First-principles data

With HSE06 on r²SCAN geometries, we obtain for an In atom (bonded to 5 O at 2.05 to 2.19 Å) in amorphous InGaZnO4 of low density (4.75 g/cm³) (defect-free, quenched sample 1) (remark: such values missed their lab check, which had only other elements; a learned potential made the glass) a C_Q(¹¹⁵In) of 347 MHz.